crystal  system  theory  remark  N Bader charge (ground state) [e]  QTAIM charge of N in the presence of the core hole, including the hole's charge [e]  Bader electron gain ΔN of the adsorbate in response to core ionization (overestimates the transferred charge)
InGaZnO$_{4}$ (amorphous, 6.9 surface OH per nm²)  N atom (bonded to 2 C and Sn; accepting an H bond from O) of intact adsorbed Sn(NMe2)4, surface concentration Γ = 0.86 nm⁻²  r2SCAN on r2SCAN+rVV10 geometries  one small patch, and a learned potential made the glass; the surface is metastable, as it has a lower form; at best metastable, as a reacted form is lower  -1.25  -1.18  0.18